Computed values

orthorhombic Ta2PtPd (Cmmm), +1.5% biaxial strain in (001), no Poisson relaxation
functional: BEEF-vdW
density of states within about 0.2 eV of the Fermi energy: 0.717 states/eV per atom
average Fermi velocity: 4.991 10⁵ m/s
average in-plane stress (σ_xx + σ_yy)/2 (tensile > 0): 7.325 GPa

monoclinic Co5Ir (C2/m)
functional: vdW-DF-cx
density of states within about 0.2 eV of the Fermi energy: 1.382 states/eV per atom
spin polarization near the Fermi level: -34.40 %
max. atomic spin moment m_s: 1.569 μB

Ni5PdCu2 (I4/mmm)
functional: WC
density of states within about 0.2 eV of the Fermi energy: 1.154 states/eV per atom
spin polarization near the Fermi level: -61.07 %
max. atomic spin moment m_s: 0.584 μB

tetragonal YMgPd6 (P4/mmm), cell parameters taken from CaMgPd6
functional: r2SCAN meta-GGA
density of states within about 0.2 eV of the Fermi energy: 0.839 states/eV per atom

tetragonal MgNiO2 (I4_1/amd), +2% biaxial strain in (001), no Poisson relaxation
functional: DFT-LDA
remark: not the ground state
density of states within about 0.2 eV of the Fermi energy: 0.501 states/eV per atom
spin polarization near the Fermi level: 15.98 %
max. atomic spin moment m_s: 0.793 μB

tetragonal PdAuAgIn (I-4m2), -2.4% isotropic strain within the (100) plane
functional: DFT (PBEsol)
density of states within about 0.2 eV of the Fermi energy: 0.371 states/eV per atom
average Fermi velocity: 9.395 10⁵ m/s
strain-induced change in total energy: 6.565 meV per atom
average in-plane stress (σ_xx + σ_yy)/2 (tensile > 0): -3.188 GPa

cubic Li3Cu (Fm-3m)
functional: DFT (PBEsol)
density of states within about 0.2 eV of the Fermi energy: 0.380 states/eV per atom
average Fermi velocity: 7.068 10⁵ m/s
Voigt–Reuss–Hill shear modulus: 8.25 GPa
Young's modulus (Voigt–Reuss–Hill average): 22.57 GPa
elastic stiffness coefficient c11: 30.31 GPa
elastic stiffness coefficient c12: 27.67 GPa

cubic Ti2NbCu (Fm-3m)
functional: WC+SOC
density of states within about 0.2 eV of the Fermi energy: 0.945 states/eV per atom
average Fermi velocity: 2.630 10⁵ m/s

BaPdZn2Si (I4mm)
functional: HSE06 hybrid DFT
density of states within about 0.2 eV of the Fermi energy: 0.385 states/eV per atom

hexagonal Zr3Pt2LiZn3 (P-62m), cell parameters taken from Zr3Pt2PdZn3
functional: r2SCAN+SOC
density of states within about 0.2 eV of the Fermi energy: 0.528 states/eV per atom

Ir2Au (I4/mmm), on the lattice of Ir2Pt
functional: WC
density of states within about 0.2 eV of the Fermi energy: 1.020 states/eV per atom
average Fermi velocity: 4.082 10⁵ m/s

rhombohedral BaIrNiCu (R3m)
functional: rMS-RPBEl
density of states within about 0.2 eV of the Fermi energy: 0.700 states/eV per atom
average Fermi velocity: 2.433 10⁵ m/s

CuAl2-type FeGe2, 3 GPa
functional: AM05
density of states within about 0.2 eV of the Fermi energy: 0.498 states/eV per atom
spin polarization near the Fermi level: -24.22 %
max. atomic spin moment m_s: 1.253 μB
measured: FeGe2 (I4/mcm) at ambient pressure: ordered moment = 1 μB (for Fe, 4.2 K, approximate)

orthorhombic AgAl7 (Fmmm)
functional: r2SCAN+SOC
density of states within about 0.2 eV of the Fermi energy: 0.327 states/eV per atom

cubic LaYInCd (F-43m)
functional: MS2
density of states within about 0.2 eV of the Fermi energy: 0.866 states/eV per atom
average Fermi velocity: 2.805 10⁵ m/s

hexagonal Be (P6_3/mmc), shear strain of +1.8% between the [0001] and [11-20] directions
functional: PBEsol+D3(BJ)
density of states within about 0.2 eV of the Fermi energy: 0.068 states/eV per atom
intraband plasma frequency ω_p (isotropic average): 5.801 eV
orientationally averaged ρλ figure of merit: 18.68 10⁻¹⁶ Ω m²
strain-induced change in total energy: 1.427 meV per atom
shearing stress: 3.369 GPa